Simulation summary

DFT (PBEsol) gives tetragonal ordered AlP0.75As0.25 in #121 (under biaxial strain of +0.5% in the (001) plane) a static dielectric constant of 10.8.
DFT (PBEsol) predicts that trigonal ordered Cs0.5Rb0.5Br in #164 has a static dielectric constant of 5.6.
DFT (PBEsol) gives HYO2 in Pnma a static dielectric constant of 11.3.
DFT (PBEsol) gives Cu2GaAlO4 in P-3m1 (+0.5% uniaxial strain along [11-20]) a static dielectric constant of 10.0.
PBE+D3(BJ) gives demicheleite-(Cl) (bismuth sulfochloride) in #62 (ε_biax = +3% in the (001) plane, all other strains zero) a static dielectric constant of 50.5.
DFT (PBEsol) predicts that rhombohedral BAlP2 in #160 has a static dielectric constant of 11.1.
DFT (PBE) predicts that orthorhombic ordered Al0.75In0.25P in #38 (+2.25% [100] uniaxial strain) has a static dielectric constant of 11.4.
DFT (PBE) gives monoclinic Al6ZnSiN8 in #6 (under biaxial strain of -1.5% in the (010) plane) a static dielectric constant of 9.1.
DFT (PBEsol) gives trigonal LuScO3 in #156 a static dielectric constant of 21.5.
Experiment gives unstrained NaBr (NaCl type, Fm-3m) a static permittivity of 6.4 (infrared reflectivity oscillator fit). PBE+D3(BJ) predicts that rocksalt sodium bromide (ε_biax = +2.4% in the (001) plane, all other strains zero) has a static dielectric constant of 6.9.
DFT (PBE) predicts that trigonal ordered Cd0.25Zn0.75S in #156 (+1.6% [0001] uniaxial strain) has a static dielectric constant of 9.7.
PBE+D3(BJ) predicts that monoclinic PtSnS4 in #12 (under biaxial strain of +1.5% in the (001) plane) (remark: doubtful) has a static dielectric constant of 15.0.
DFT-LDA gives tetragonal sodium thiophosphate in #114 (at 6 GPa) a static dielectric constant of 8.1.
DFT (PBEsol) gives tetragonal Cu2CN2 in #139 (remark: doubtful) a static dielectric constant of 16.5.
DFT (PBE) predicts that orthorhombic ordered Sn0.75Si0.25O2 in #65 (+3% [001] uniaxial strain) (remark: doubtful) has a static dielectric constant of 14.6.
DFT (PBEsol) predicts that orthorhombic Al3PAs2 in #36 (+3% [010] uniaxial strain) has a static dielectric constant of 11.5.
Experimentally, unstrained AlN (2H, P63mc) has a static permittivity of 8.5. DFT (PBEsol) predicts that wurtzite AlN in P63mc (-0.8% biaxial strain in the (10-10) plane) has a static dielectric constant of 8.6.
DFT (PBEsol) predicts that Li2CdSnS4 in Pmn21 (+1.2% biaxial strain in the (001) plane) has a static dielectric constant of 8.1.
DFT (PBEsol) predicts that monoclinic thorium titanate in #15 (+1% uniaxial deformation along [010], cell otherwise fixed) has a static dielectric constant of 36.1.
As measured, Hf0.5Zr0.5O2 (alloy, Pca21) has a static permittivity of 33.66 (at 100 kHz, 12 nm ALD ferroelectric film between TiN electrodes, annealed at 500 °C, from butterfly-shaped voltage sweep, capacitance-voltage). DFT (PBEsol) gives monoclinic ordered Hf0.5Zr0.5O2 in #14 a static dielectric constant of 30.8.
In the lab, ZrO2 (phase not stated) shows a static permittivity of 25 (approximate value). DFT (PBEsol) gives orthorhombic zirconium dioxide in #62 a static dielectric constant of 8.0.
In experiments on unstrained SiO2 (quartz, P3121), the static permittivity is 4.68 (single crystal). r2SCAN meta-GGA gives trigonal silica in #152 (under biaxial strain of +2.4% in the (0001) plane) a static dielectric constant of 4.4.
DFT-LDA gives tetragonal ordered Mg0.5Zn0.5Se in #115 a static dielectric constant of 8.6.
As measured, unstrained Ba2YTaO6 (Fm-3m) has a static permittivity of 37.3 (ceramic, microwave frequency). DFT (PBE) gives cubic double perovskite barium yttrium tantalate (+2% [110] uniaxial strain) (remark: doubtful) a static dielectric constant of 71.5.